crystal; symmetry; system; theory; S (600 K, doping 1e+18 cm⁻³) [μV/K]; S (600 K, doping 1e+19 cm⁻³) [μV/K]; S (600 K, doping 1e+20 cm⁻³) [μV/K]; S (600 K, doping 1e+21 cm⁻³) [μV/K]
AgMgGaTe3; Cm; electrons; HSE06+SOC; -493; -305; -150; -42